Computed values

## a-Al2O3 (7.2 OH/nm²), reaction Ru(tmm)(CO)3 → Ru(tmm)(CO)2* + CO (Ru(tmm)(CO)3 = tricarbonyl(trimethylenemethane)ruthenium) at a full inhibitor layer of ethanol (bound by EtOH + OH* → C2H5O* + H2O; 5.4 per nm²), at a gas pressure of 10 Pa, in a 1.11 nm² simulation cell
transition-state theory on ωB97M-V//r²SCAN+rVV10 results
remark: not checked against measurements; from a constrained structure, not a true saddle; one patch of a glass that a learned potential made; the final products' energy is unknown; the slab has a lower form; with estimated vibrations
log10 of the net rate per site in s⁻¹, ignoring competing reactions (150 °C): -47.5
log10 of the net rate per site in s⁻¹, ignoring competing reactions (250 °C): -38.5
log10 of the net rate per site in s⁻¹, ignoring competing reactions (350 °C): -32.3

## substitutional tin (Sn_Ga) with additional hydrogen near the a-Al2O3/a-InGaZnO4 heterointerface, 2.5 Å from interface 1 on the amorphous InGaZnO4 side
DFT-HSE06 results
remark: one site in one model; includes a wider rearrangement of the stack; not checked against measurements
binding energy (positive if bound) relative to a free H atom (Fermi level at the VBM of amorphous InGaZnO4): 5.55 eV
binding energy (positive if bound) relative to a free H atom (Fermi level at mid-gap of amorphous InGaZnO4): 4.24 eV
binding energy (positive if bound) relative to a free H atom (Fermi level at the CBM of amorphous InGaZnO4): 2.92 eV

## a-InGaZnO4, O atom (bonded to 2 In, 1 Ga and 1 Zn; 3.20 Å from the defect) at an O vacancy holding one H (charge -1; as H on metal; the missing O was bonded to 2 In and 1 Zn; nearest metals In at 1.9 Å, Zn at 2.2 Å, In at 2.2 Å, Ga at 3.3 Å and Ga at 3.6 Å)
LAK on r²SCAN geometries results
remark: such values missed their lab check; a learned potential made the glass; it may ionize in a larger cell; metals trap two of the electrons, and in HSE06 such forms are almost never as stable as charge +1; includes a lasting rearrangement of the glass
quadrupole coupling C_Q of ¹⁷O: 2.81 MHz

## Si, nearest-neighbor O_i–Pt_Si pair, charge +1, spin 1/2, about Cs symmetry, nucleus: Si with 4 Si at 2.35 to 2.37 Å, 4.01 Å from the atom with the most spin, mean of 2 alike
PBEsol on HSE06 geometries results
remark: probably depends on the cell's size; the isotropic part lacks core polarization
isotropic ²⁹Si hyperfine coupling a: -11.8 MHz
axial ²⁹Si hyperfine coupling b (A∥ = a + 2b): -3.41 MHz

## P on the Sc sublattice at the Σ3 (112)[1-10] symmetric tilt GB of Cu3Au-structured Al3Sc, replacing scandium 2.1 Å from the grain-boundary plane, one solute atom for every 1.64 nm²
DFT-r2SCAN results
remark: not checked against measurements; the solute relaxes over 1 Å off that site
segregation energy from a substitutional site in bulk Al3Sc (negative if bound): -0.50 eV

## dissociation of adsorbed SiCl(CH3)2 into adsorbed Si(CH3)2 and Cl on Ru(0001)
optB88-vdW//rev-vdW-DF2 results
remark: the same calculation in rev-vdW-DF2 missed its lab check
activation barrier from the adsorbed reactant: 0.05 eV

## surface step H2* + Cl* → HCl* + H* on an Rh(111) slab carrying 4.0 preadsorbed Cl atoms per nm², periodic surface cell of 1.01 square nanometres
r²SCAN+rVV10//rev-vdW-DF2 results
remark: the same calculation in rev-vdW-DF2 missed its lab check on clean surfaces' barriers; a stray imaginary mode, so a lower structure may lie near; DFT didn't follow the whole path; the slab's lower magnetic state isn't used; the top lies below the separated reactants or products
activation barrier from the separately adsorbed reactants: 0.65 eV

## unsupported ultrathin film of rutile-phase TiO2 (P42/mnm) consisting of 6 cation planes parallel to (100), pristine surfaces, ε_biaxial = +2%
r²SCAN+rVV10 results
remark: the same calculation in HSE06 missed its lab check; the k-mesh can miss a band edge
ionisation energy (from the bulk band edge, mean of both faces): 7.62 eV

## bare Mo(110), bis(tert-butylimido)bis(dimethylamido)molybdenum adsorbed on a full inhibitor layer of (dimethylamino)trimethylsilane (bound by SiMe3(NMe2) → SiC5H14N* + ½ H2; 2.0 per nm²), 1.54 nm² cell
transition-state theory on optB88-vdW//r²SCAN+rVV10 results
remark: not checked against measurements; the inhibitors move aside, over an unknown barrier; with estimated vibrations
Arrhenius activation energy of molecular desorption (250 °C): 1.12 eV
log10 of the rate constant of molecular desorption in s⁻¹ (150 °C): 6.3
log10 of the rate constant of molecular desorption in s⁻¹ (250 °C): 8.9
log10 of the rate constant of molecular desorption in s⁻¹ (350 °C): 10.6

## adsorbed O3 on alpha-cristobalite SiO2(101), 4.9 single SiOH/nm², not dissociated, surface concentration 0.61E14 cm-2
ωB97M-V//r²SCAN+rVV10 results
remark: the same calculation in r2SCAN+rVV10 missed its lab check
adsorption energy (negative if bound): -0.30 eV

## clean (100) surface of TiN, MoO2Cl2 adsorbed on a full inhibitor layer of CF3COOH (bound by CF3COOH → C2O2F3* + ½ H2; 5.6 per nm²), less one molecule per cell,, at a gas pressure of 10 Pa, in a 1.78 nm² simulation cell
transition-state theory on optB88-vdW//r²SCAN+rVV10 results
remark: not checked against measurements; with estimated vibrations
log10 of the equilibrium fractional coverage by the intact molecule, ignoring reactions (400 °C): -2.6

## monoclinic (P21/c) Hf0.5Zr0.5O2 with Gd on 6.25% of the cation sites and compensating vacancies on 1.56% of the O sites, clamped to the polar phase's (001) plane at 0% biaxial strain, in its own lowest orientation, one quasi-random Hf15Zr15Gd2O63 cell
r²SCAN+rVV10 results
mean Bader charge of Gd: 2.20 e
mean Bader charge of Hf: 2.71 e
mean Bader charge of Zr: 2.68 e
mean Bader charge of O: -1.35 e